When BiBrTe on HfSe2 is calculated with r²SCAN+rVV10 with HSE06 band edges, the CBO (BiBrTe − HfSe$_{2}$) is 0.101 eV.
When 1L-PbBi$_{2}$Te$_{4}$/1L-MoTe$_{2}$ is calculated with r²SCAN+rVV10 with HSE06 band edges (remark: unreliable, as it has next to no gap), the CBO (PbBi$_{2}$Te$_{4}$ − MoTe$_{2}$) is -1.280 eV.
When 1L-SnSe/1L-BiTeI is calculated with r²SCAN+rVV10 with HSE06 band edges (remark: unreliable, as it has next to no gap), the CBO (SnSe − BiTeI) is 2.087 eV.
We ran r²SCAN+rVV10 with HSE06 band edges on 1L-ZrNBr/1L-BiITe and found that its CBO (ZrNBr − BiITe) is 0.308 eV.
We ran r²SCAN+rVV10 with HSE06 band edges on 1L-Bi$_{2}$Te$_{3}$/1L-ZrNI and found that its CBO (Bi$_{2}$Te$_{3}$ − ZrNI) is -0.891 eV.
When 1L-BiITe/1L-ZrSSe is calculated with r²SCAN+rVV10 with HSE06 band edges, the CBO (BiITe − ZrSSe) is 0.135 eV.
We ran r²SCAN+rVV10 with HSE06 band edges on GaSe on BiITe and found that its CBO (GaSe − BiITe) is 1.382 eV.
When 1L-PbBi$_{2}$Te$_{4}$/1L-GaTe is calculated with r²SCAN+rVV10 with HSE06 band edges, the CBO (PbBi$_{2}$Te$_{4}$ − GaTe) is -1.476 eV.
When 1L-GeBi$_{2}$Te$_{4}$/1L-SnSe$_{2}$ is calculated with r²SCAN+rVV10 with HSE06 band edges, the CBO (GeBi$_{2}$Te$_{4}$ − SnSe$_{2}$) is 0.134 eV.
We ran r²SCAN+rVV10 with HSE06 band edges on 1L-PbFI/1L-PbI$_{2}$ and found that its CBO (PbFI − PbI$_{2}$) is 0.138 eV.
When 1L-SnSe$_{2}$/1L-BiTeCl is calculated with r²SCAN+rVV10 with HSE06 band edges, the CBO (SnSe$_{2}$ − BiTeCl) is 0.789 eV.
We ran r²SCAN+rVV10 with HSE06 band edges on 1L-GaSe/1L-PbBi$_{2}$Te$_{4}$ and found that its CBO (GaSe − PbBi$_{2}$Te$_{4}$) is 1.706 eV.
When 1L-PbBi$_{2}$Te$_{4}$/1L-Bi$_{2}$Te$_{3}$ is calculated with r²SCAN+rVV10 with HSE06 band edges, the CBO (PbBi$_{2}$Te$_{4}$ − Bi$_{2}$Te$_{3}$) is 0.051 eV.
We ran r²SCAN+rVV10 with HSE06 band edges on 1L-arsenene/1L-MgAl$_{2}$Se$_{4}$ and found that its CBO (arsenene − MgAl$_{2}$Se$_{4}$) is -0.268 eV.
We ran r²SCAN+rVV10 with HSE06 band edges on 1L-BiTeI/1L-HfNCl and found that its CBO (BiTeI − HfNCl) is -1.221 eV.
When 1L-Bi$_{2}$Te$_{2}$S/1L-WSe$_{2}$ is calculated with r²SCAN+rVV10 with HSE06 band edges, the CBO (Bi$_{2}$Te$_{2}$S − WSe$_{2}$) is -1.468 eV.
We ran r²SCAN+rVV10 with HSE06 band edges on 1L-Mo$_{0.75}$W$_{0.25}$Se$_{2}$/1L-BiITe and found that its CBO (Mo$_{0.75}$W$_{0.25}$Se$_{2}$ − BiITe) is 0.982 eV.
We ran r²SCAN+rVV10 with HSE06 band edges on 1L-MoSe$_{2}$/1L-Bi$_{2}$Te$_{3}$ and found that its CBO (MoSe$_{2}$ − Bi$_{2}$Te$_{3}$) is 1.306 eV.
When PbI2 on GeBi2Te4 is calculated with r²SCAN+rVV10 with HSE06 band edges, the CBO (PbI$_{2}$ − GeBi$_{2}$Te$_{4}$) is 0.436 eV.
We ran r²SCAN+rVV10 with HSE06 band edges on 1L-MoSeTe/1L-Bi$_{2}$Se$_{3}$ (remark: unreliable, as it has next to no gap) and found that its CBO (MoSeTe − Bi$_{2}$Se$_{3}$) is 1.952 eV.
We ran r²SCAN+rVV10 with HSE06 band edges on WSe2 on PbI2 and found that its CBO (WSe$_{2}$ − PbI$_{2}$) is 0.814 eV.
When 1L-BiTeBr/1L-In2Se3-down is calculated with r²SCAN+rVV10 with HSE06 band edges (remark: unreliable, as it has next to no gap), the CBO (BiTeBr − In$_{2}$Se$_{3}$-down) is -1.686 eV.
We ran r²SCAN+rVV10 with HSE06 band edges on 1L-In2Se3-oct/1L-PbI$_{2}$ and found that its CBO (In$_{2}$Se$_{3}$-oct − PbI$_{2}$) is -1.026 eV.
When 1L-GeBi$_{2}$Te$_{4}$/1L-SnS$_{2}$ is calculated with r²SCAN+rVV10 with HSE06 band edges, the CBO (GeBi$_{2}$Te$_{4}$ − SnS$_{2}$) is -0.031 eV.
When 1L-WS$_{2}$/1L-PbI$_{2}$ is calculated with r²SCAN+rVV10 with HSE06 band edges, the CBO (WS$_{2}$ − PbI$_{2}$) is 0.520 eV.